Computed values

Task: estimate the r²SCAN result for Ca(NH2)Br in Imma.
Answer: net magnetization 0.0 μ_B/atom

Task: estimate the r2SCAN+rVV10 result for alpha-AlAsO4.
Answer: net magnetization 0.0 μ_B/atom

Q: What does optB88-vdW give for ThTe3 in Cmcm?
A: The net magnetization is 0.0 μ_B/atom.

Q: What does r²SCAN give for ErPt2B2C in I4/mmm (remark: 4f moments left out)?
A: The net magnetization is 0.0 μ_B/atom.

Task: estimate the r2SCAN+rVV10 result for Na3As in P63/mmc.
Answer: net magnetization 0.0 μ_B/atom

Q: What does r2SCAN+rVV10 give for Ca2LaP2 in P-3m1?
A: The net magnetization is 0.0 μ_B/atom.

Task: estimate the r2SCAN+rVV10 result for Ba3SbN in R3m.
Answer: net magnetization 0.0 μ_B/atom

Q: What does GGA-PBE give for TiMo in Fd-3m?
A: The net magnetization is 0.0 μ_B/atom.

Q: What does r²SCAN give for DyTaO4 in P2/c (remark: 4f moments left out)?
A: The net magnetization is 0.0 μ_B/atom.

Q: What does HSE give for HfNF in P21/c?
A: The net magnetization is 0.0 μ_B/atom.

Task: estimate the DFT-LDA result for CsAu2F7 in Cc.
Answer: net magnetization 0.0 μ_B/atom

Q: What does r²SCAN give for Rb2CaSnO4 in P21/m?
A: The net magnetization is 0.0 μ_B/atom.

Q: What does r2SCAN+D4 give for Li4SeBr2 in Amm2?
A: The net magnetization is 0.0 μ_B/atom.

Task: estimate the r2SCAN+D4 result for GeBr2 in R-3m.
Answer: net magnetization 0.0 μ_B/atom

Task: estimate the r²SCAN result for RaGaH3 in R3m.
Answer: net magnetization 0.0 μ_B/atom

Task: estimate the GGA-PBEsol result for Ca3Cu2FeN4 in P-4m2.
Answer: net magnetization 0.0 μ_B/atom

Q: What does r²SCAN give for RhSiP in Pmn21?
A: The net magnetization is 0.0 μ_B/atom.

Q: What does r2SCAN+rVV10 give for CuAg4Al8 in I4mm?
A: The net magnetization is 0.0 μ_B/atom.

Task: estimate the GGA-PBEsol result for NaCa2Rh2H9 in P-3m1.
Answer: net magnetization 0.0 μ_B/atom

Task: estimate the r²SCAN result for Li3WO3N in Pmn21.
Answer: net magnetization 0.0 μ_B/atom

Q: What does rev-vdW-DF2 give for Sr3Sn2GeTe6 in Pm?
A: The net magnetization is 0.0 μ_B/atom.

Q: What does r2SCAN+rVV10 give for Bi2SnSe4 in P3m1?
A: The net magnetization is 0.0 μ_B/atom.

Q: What does vdW-DF-cx give for La2O2Se in P-3m1?
A: The net magnetization is 0.0 μ_B/atom.

Task: estimate the optB86b-vdW result for r-BN in R3m.
Answer: net magnetization 0.0 μ_B/atom